We ran r²SCAN on the magnesium–fluorine complex (Mg$_\text{Ti}$–F$_\text{O}$) in rutile (titania) (remark: sensitive to the host's soft mode; the host may rearrange around F_O–Mg_Ti(+1)) and found that its (+/-) CTL above the VBM is -0.37 eV.

We ran r2SCAN+rVV10 with HSE06 band edges on antisite fluorine on the oxygen sublattice (F$_\text{O}$) in KF·2H$_2$O in Pmc2$_1$, orthorhombic (2b site (0.5, 0.21, 0.6), under growth conditions most favorable to the defect) and found that its formation energy for E$_F$ in the middle of the band gap is 1.49 eV.

When the (100) facet of CdMg$_3$O$_4$ in Pmn2$_1$, orthorhombic (O termination above 2 Mg, from the bulk band edges) is calculated with r²SCAN, the ionization energy is 6.22 eV.

We ran r²SCAN on the (121) facet of GaScBa$_2$O$_5$ in Imma, orthorhombic (Sc$_2$O$_3$ termination above O, from the bulk band edges) and found that its E$_{vac}$ − E$_{CBM}$ is 1.86 eV.

When the (021) surface of Fe6Ge5 in C2/m (ending in 3 Ge over 2 Fe) is calculated with r²SCAN, the directionally averaged tensile surface stress is 1.7 N/m.

When antisite potassium on the lanthanum sublattice (K$_\text{La}$) in potassium lanthanum sulfide in R-3m, rhombohedral (growth conditions most conducive to defect formation) is calculated with r2SCAN+rVV10 with HSE06 band edges, the formation energy for E$_F$ in the middle of the band gap is 0.54 eV.

When the (100) surface of zircon-type YAsO4 in I41/amd (ending in O over YAsO2, from the bulk band edges) is calculated with r²SCAN, the E$_{vac}$ − E$_{CBM}$ is 3.32 eV.

We ran HSE on Tl2UO2S2 in C2/m and found that its calculated band gap energy E$_g$ of the free-standing monolayer is 1.99 eV.

When the (210) surface of Mg3SbN in Pm-3m (ending in half a plane of MgSb over Mg2N, from the bulk band edges) is calculated with r²SCAN, the E$_{vac}$ − E$_{CBM}$ is 3.23 eV.

We ran HSE on a cerium substitutional on cadmium (Ce$_\text{Cd}$) in Zn$_4$CdTe$_4$S in Imm2, orthorhombic (remark: further charges may be stable) and found that its (+/0) CTL above the VBM is 1.97 eV and its (+/0) CTL below the CBM is 0.04 eV.

When the vacancy–cadmium complex (V$_\text{In}$–Cd$_\text{In}$) in zinc-blende indium(III) phosphide in F-43m, cubic is calculated with HSE (remark: Cd_In–v_In(0) can rearrange into a lower defect; the host may rearrange around Cd_In–v_In(0); Cd_In–v_In can rearrange into a lower defect; shallow levels aren't counted), the most positive stable charge state is 0 e.

We ran r2SCAN+rVV10 with HSE06 band edges on a strontium substitutional on silver (Sr$_\text{Ag}$) in In$_3$AgP$_2$Te$_2$ in P-4m2, tetragonal (growth conditions most conducive to defect formation) and found that its formation energy for E$_F$ in the middle of the band gap is 1.24 eV.

When a fluorine substitutional on oxygen (F$_\text{O}$) in CaSi$_2$O$_5$ in P-1, triclinic (2i site, fractional coordinates 0.07, 0.2, 0.39, growth regime where this defect forms most readily) is calculated with r2SCAN with HSE06 band edges, the formation energy for E$_F$ in the middle of the band gap is 0.41 eV.

We ran HSE on the hydrogen–calcium complex (H$_\text{i}$–Ca$_\text{Al}$) in wurtzite aluminium nitride and found that its binding energy E$_b$ for E$_F$ at the VBM (energy cost of separating the pair) is 0.63 eV, its binding energy E$_b$ for E$_F$ at midgap (energy cost of separating the pair) is 1.63 eV, its binding energy E$_b$ for E$_F$ at the CBM (energy cost of separating the pair) is -0.25 eV and its binding energy E$_b$ for neutral pair from neutral constituents (energy cost of separating the pair) is 4.68 eV.

We ran r²SCAN on the lithium–indium complex (Li$_\text{Ga}$–In$_\text{Ga}$) in monoclinic gallia (remark: the host may rearrange around In_Ga–Li_Ga(+1)) and found that its binding energy E$_b$ for (In$_\text{Ga}$-Li$_\text{Ga}$)$^{•}$ formed from In$_\text{Ga}^{×}$ + Li$_\text{Ga}^{•}$ (energy cost of separating the pair) is -0.04 eV.

When a native silicon interstitial (Si$_\text{i}$) in silicon oxide phosphate in R-3, rhombohedral is calculated with HSE, the (-/2-) CTL above the VBM is 6.65 eV and the (-/2-) CTL below the CBM is 1.19 eV.